{"compound": "W5Si3", "space_group": "I4/mcm", "method": "PET-OMat-S (machine-learned potential)", "atomic volume [Å³/atom]": 14.6}
{"compound": "NiPd2ZrGe2", "space_group": "P-4m2", "method": "DFT-r2SCAN", "atomic volume [Å³/atom]": 16.3}